Calculated properties

formula & space group & system & functional & remark & result \\
\hline
TiN(001)–monoclinic HfO$_{2}$(010)–TiN(001) sandwich structure & - & O atom (bonded to 3 Hf at 2.04 to 2.13 Å; 2.6 Å from the defect's centre; 4.3 Å into the monoclinic HfO2(010) from the electrode's outer plane) at F on O's site (2.1 Å into the monoclinic HfO2(010) from the electrode's outer plane) in a stack & PBEsol ΔSCF on r²SCAN geometries & atoms' shifts narrowly missed their lab check; one small model of the interface; the stack has a lower, rebuilt form; includes a wider rearrangement of the stack; atoms move off their sites & core-level O 1s binding-energy shift (relative to the same atom without the defect) 1.18 eV; initial-state part of the O 1s shift (relative to the same atom without the defect) 1.12 eV; final-state (screening) part of the O 1s shift (relative to the same atom without the defect) 0.06 eV \\
amorphous In-Ga-Zn oxide (In:Ga:Zn = 1:2:1) & - & O atom (bonded to 1 In, 2 Ga and 1 Zn; 2.62 Å from the defect) at an O vacancy holding two H (charge 0; as two H on metals; the missing O was bonded to 1 In, 2 Ga and 1 Zn; nearest metals Ga at 1.8 Å, Ga at 2.1 Å, In at 2.1 Å, Zn at 2.6 Å and Zn at 3.6 Å) & HSE06 on r²SCAN geometries & such values missed their lab check; a learned potential made the glass & quadrupole coupling C_Q of ¹⁷O 2.04 MHz \\
ZrO2 & P42/nmc & Ir on Zr's site & DD-RSH-CAM & - & distance from the Ir atom to its nearest neighbour, O (charge -3) 1.99 Å; displacement of the Ir atom from the lattice site (charge -3) 1.26 Å \\
the reaction cyclo[CH(SiH)CHCHCHCH]* → cyclo[CH(Si)CHCHCHCH]* + H* on Si-terminated MnP-type RhSi(011) (axes b < a < c) & - & - & RPBE//rev-vdW-DF2 & - & activation barrier from the adsorbed reactant 0.38 eV \\
hydroxylated tetragonal SrTiO3(001), SrO-ended, with 3.3 OH that bridge two Sr and 3.3 lattice OH per nm² & - & band of the bend of OH bonded to two Sr and Ti (the higher in wavenumber of 2 such; 4 modes per cell), 1.2 nm² cell & r²SCAN+rVV10 & not checked against measurements; the real surface's full reconstruction is left out & infrared intensity (per cell, field normal to the surface) 2.6 km/mol \\
polar orthorhombic HfO$_{2}$ containing Si on 6.25% of the cation sites in a planar arrangement, adjacent cation planes normal to the b axis being filled in turn & - & σ = 0, Hf$_{30}$Si$_{2}$O$_{64}$ supercell & HSE & not checked against measurements; the polar phase is strongly distorted & computed band gap (counting any defect levels) 6.21 eV \\
B20 CoSi(001) / about 10 Å of melt-quenched TaN / B20 CoSi(001) junction & - & 3 small samples computed, value for the lowest in energy, bottom layer written first and top layer last, close-packed atomic rows parallel & r²SCAN & a learned potential made the glass & net Bader charge per area of the lower CoSi -3.4 e/nm²; net Bader charge per area of the TaN 7.3 e/nm²; net Bader charge per area of the upper CoSi -3.9 e/nm² \\
interstitial O at the metastable form of the coincidence interface of C54 TiSi2(001) with N-terminated wurtzite AlN(000-1) & - & one solute atom per 0.79 nm², matched at 4:9 surface cells, rotated by 0.1°, AlN strained by 2.5% and 1.9%, with a the shortest axis and c the longest & RPBE & not checked against measurements; an idealized interface, with no sites tried inside the AlN; the clean interface may be only metastable & segregation energy from an interstitial site in bulk TiSi2 (negative if bound) (most stable site) -3.17 eV \\
bixbyite-structure In$_{2}$O$_{3}$(111) fluorinated to 3.4 F per nm² & - & reaction InBr2* + F* + HBr(g) → InBr3* + HF(g) at a top In atom (originally bonded to 3 O and 3 F), cell area 1.78 nm² & RPBE//r²SCAN+rVV10 & not checked against measurements; a state may be metastable & reaction energy of the ligand's uptake -0.15 eV \\
monoclinic (P21/c) HfO2 with Sc on 12.5% of the cation sites and F on 6.25% of the anion sites & - & stress-free, one quasi-random Hf28Sc4O60F4 cell & r²SCAN & not checked against measurements & energy relative to the polar Pca21 phase -60.1 meV per formula unit \\
the reaction CoI2* → CoI* + I* on Al/Co-terminated CoAl(110) & - & - & harmonic transition-state theory on r²SCAN+rVV10//rev-vdW-DF2 & the same calculation in rev-vdW-DF2 missed its lab check on barriers; the energy of spin polarization is rev-vdW-DF2's; may be too high, as its change with spin is borrowed; the slab's lower magnetic state isn't used & log10 of the forward rate constant in s⁻¹ (200 °C) 7.6; log10 of the forward rate constant in s⁻¹ (300 °C) 8.4; log10 of the forward rate constant in s⁻¹ (400 °C) 9.1 \\
clean (0001) surface of ruthenium & - & reaction HfCp(NMe2)3 → C11H22HfN3* + H* (by C-H scission; HfCp(NMe2)3 = (cyclopentadienyl)tris(dimethylamido)hafnium) at a full inhibitor layer of 1,3-dimethylimidazol-2-ylidene (bound by IMe → C5H7N2* + ½ H2; 3.8 per nm²), less one molecule per cell,, supercell area of 1.57 nm² & optB88-vdW//r²SCAN+rVV10 & not checked against measurements & transition-state energy (relative to the separated reactants) 0.33 eV; activation barrier (from the adsorbed state) 1.64 eV; shift of the transition-state energy by the inhibitor (inhibited less uninhibited surface, each at its best site) 2.50 eV \\
hafnium silicate (HfSiO$_{4}$) & #141 & interstitial H paired with N replacing O, charge +1, spin 1/2, about C1 symmetry, nucleus: N with 1 H at 1.03 Å, 1 Si at 1.75 Å and 2 Hf at 2.23 to 2.69 Å, part of the defect and with the most spin & PBEsol on HSE06 geometries & this charge is never the stable one & isotropic ¹⁴N hyperfine coupling a 17.6 MHz; axial ¹⁴N hyperfine coupling b (A∥ = a + 2b) 31.4 MHz; quadrupole coupling eQVzz/h of ¹⁴N 3.71 MHz; net spin on the atom (in its Voronoi cell) 0.609 electrons \\
bilayer of α-In2Se3 (fourfold side up) on α-In2Se3 (fourfold side down) midway between AbBcA BcAaB and AbBcA CaBbC stacking & - & sites labeled bottom to top, uppercase for anions and lowercase for cations & rev-vdW-DF2 & not checked against measurements; sensitive to the choice of valence shells & energy relative to AbBcA BcAaB stacking 33.62 meV per unit cell; interlayer spacing between the facing atomic planes 3.070 Å \\
non-crystalline SiO$_{2}$ with 4.1 surface OH groups per square nanometer & - & bis(cyclopentadienyl)cobalt adsorbed on a full inhibitor layer of (dimethylamino)trimethylsilane (bound by SiMe3(NMe2) + H* → SiC3H9* + C2H7N; 2.8 per nm²), supercell area of 1.45 nm² & transition-state theory on HSE06-D3(BJ)//r²SCAN+rVV10 & not checked against measurements; one patch of a glass that a learned potential made; the slab has a lower form; with estimated vibrations & Arrhenius activation energy of molecular desorption (250 °C) 0.42 eV; log10 of the rate constant of molecular desorption in s⁻¹ (150 °C) 11.2; log10 of the rate constant of molecular desorption in s⁻¹ (250 °C) 12.2; log10 of the rate constant of molecular desorption in s⁻¹ (350 °C) 12.8 \\
4H-silicon carbide & - & interstitial C, 4H polytype, charge 0, spin 1, about Cs symmetry, nucleus: C with 1 C at 1.36 Å and 2 Si at 1.78 Å, part of the defect, 1.36 Å from the atom with the most spin & DD-PBE0 on HSE06 geometries & - & isotropic ¹³C hyperfine coupling a 9.66 MHz; axial ¹³C hyperfine coupling b (A∥ = a + 2b) 23.5 MHz; net spin on the atom (in its Voronoi cell) 0.631 electrons \\
pristine molybdenum (110) substrate & - & surface Mo atom (bonded to 10 Mo, and to O of the adsorbate; 0.1 Å above the adsorbate-free surface's top heavy atom; one of 3 alike) beside intact adsorbed acetic acid, adsorbate coverage of 0.89 per nm² & r²SCAN+rVV10 & - & shortest bond length Mo-Mo 2.63 Å; longest bond length Mo-Mo 3.17 Å; bond length Mo-O (to the adsorbate) 2.18 Å \\
an intermediate of the gas-phase ligand exchange SiBr4 + AlH(CH3)2 → SiHBr3 + Al(CH3)2Br & - & singlet, with both the old and the new bonds & r²SCAN-D4//ωB97X-D3(BJ) & not checked against measurements & enthalpy at 298 K relative to the separated reactants -20.2 kJ/mol \\
substitutional Cu on Al sites at the Σ3 (111)[1$\bar{1}$0] STGB in CsCl-structured NiAl & - & 7.04 solute atoms/nm² & r²SCAN & the solute's site lies off the boundary plane & shortest Cu-Ni distance 2.35 Å; shortest Cu-Al distance 2.78 Å; Bader charge of the Cu solute -0.12 e; expansion normal to the boundary, relative to the clean one -0.03 Å \\
Mo3Si & Pm-3n & randomly placed Si vacancies, 6.2 per 100 lattice sites, or 25% of the Si sites & GGA-PBEsol & - & root-mean-square displacement of the atoms from their lattice sites 0.04 Å; largest principal strain against the perfect crystal at equal volume (in any cell, uncertain by up to 2 points) 0.1 % \\
W/Cl/W sandwich with bcc (110) leads and an Cl coverage of 12.3 atoms/nm² & - & lower layer first, close-packed rows parallel & r²SCAN & an idealized interface; a lower structure may exist & mean Bader charge of the interlayer's Cl atoms -0.62 e; shortest Cl-W distance 2.46 Å \\
Si–N bond cleavage in the silicon oxynitride cluster model Si(NHSiH$_{3}$)(OSiH$_{3}$)(OH)-NHSiH$_{3}$ by HF$_{2}$⁻ in aqueous solution & - & 3 added explicit waters, c(etchant) = 1 mol/L, along the associative path & ωB97M-V/SMD//B3LYP-D4 & this method missed its lab check & Gibbs energy of the reactant complex relative to the separated reactants (25 °C) 21.5 kJ/mol; Gibbs energy of the first transition state relative to the separated reactants (Si-F forms, 25 °C) 43.0 kJ/mol; Gibbs energy of the first intermediate relative to the separated reactants (adduct, 25 °C) 25.5 kJ/mol; Gibbs energy of the second transition state relative to the separated reactants (2 H transfers, 25 °C) 39.3 kJ/mol; Gibbs energy of the second intermediate relative to the separated reactants (adduct, 25 °C) 4.0 kJ/mol; Gibbs energy of the third intermediate relative to the separated reactants (adduct, 25 °C) 4.8 kJ/mol \\
Si2N2O & Cmc21 & Cl migration by the interstitial mechanism, path: the lowest for long-range travel along one line, charge -1 & DD-r²SCAN & not checked against measurements & migration barrier 0.65 eV; migration volume (positive if pressure raises the barrier) 2.0 Å³; slope of the migration barrier with tensile biaxial strain in the (001) plane -113 meV/%; slope of the migration barrier with tensile strain under uniaxial stress along [100] -22 meV/% \\
gas-phase reaction [WOCl4]2 → 2 WOCl4 & - & - & a collision-limit estimate on r²SCAN-D4//PBE0-D3(BJ) & not checked against measurements; at the collision or kT/h limit & log10 of an upper bound on the high-pressure rate constant in s⁻¹ (200 °C) 13.0 \\